DFT results

With DFT-r2SCAN, we obtain for Al$_{2}$SrP$_{2}$ in P6$_{3}$/mmc a computed band gap of 0.38 eV.
With evGW@r²SCAN, we obtain for Si$_{2}$SO$_{3}$ in P1 (P1 configuration, 42% heteroatomic pairs) a computed band gap of 7.87 eV.
With GW (G0W0 from r²SCAN), we obtain for Rb2KAg3Sb2 in R-3m (+1% biaxial strain in the (10-10) plane) a computed band gap of 1.96 eV.
Calculations on alpha-Mg$_{2}$C$_{3}$ ((001) plane strained biaxially by +2%, remaining dimensions unchanged) with DFT-HSE06 yield a computed band gap of 2.30 eV.
With DFT (LDA), we obtain for Zn$_{4}$SSe$_{3}$ in Pc a computed band gap of 1.16 eV.
With HSE12, we obtain for Y$_{6}$CdMgSi$_{4}$ in P4/mmm a computed band gap of 0.00 eV.
With PBEsol+DMFT, we obtain for MnNaAgTe$_{2}$ in F222 a computed band gap of 1.20 eV.
With rVV10, we obtain for AlTlMgTe$_{4}$ in I$\bar{4}$ (remark: doubtful: the gap is so narrow that the bands may be crossed or inverted) a computed band gap of 0.14 eV.
With DFT-HSE06, we obtain for InMgCu$_{2}$Ag$_{2}$Sc$_{2}$ in P$\bar{4}$m2 (in the Sc$_{2}$Ag$_{2}$Cu$_{2}$InGa lattice) a computed band gap of 0.00 eV.
With TASK, we obtain for cubic PbCsBr$_{3}$ a computed band gap of 2.76 eV.
Calculations on RhIr$_{5}$Ta$_{2}$ in Amm2 with DFT-HSE06 yield a computed band gap of 0.00 eV.
With DFT-HSE06, we obtain for Rb2Al2BiAsH2 in Pm (-2.4% uniaxial strain along [010], other dimensions held) a computed band gap of 2.04 eV.
Calculations on Bi$_{4}$AuPd$_{5}$ in Immm (pressure: 8 GPa) with BEEF-vdW yield a computed band gap of 0.00 eV.
Calculations on FeSbTe in P2$_{1}$/c (uniaxial [100] strain of +2.25%) with DFT-r2SCAN yield a computed band gap of 0.40 eV.
With TASK, we obtain for vacancy-ordered double perovskite Rb$_{2}$SeBr$_{6}$ in Fm$\bar{3}$m (uniaxial [111] strain of -2.4%) a computed band gap of 2.60 eV.
With DFT-HSE06, we obtain for Cd$_{3}$Mg$_{2}$Se$_{3}$Te$_{2}$ in R3m a computed band gap of 1.25 eV.